DFT results

- Sc₂ZrZn₉ (R3̄m, No. 166): r2SCAN modulus of rigidity (G) 55.2 GPa, Young's modulus 140 GPa, Poisson's coefficient ν 0.27, crystal density 6.68 g/cm3, bulk modulus 101 GPa, elastic anisotropy index Aᵁ 0.14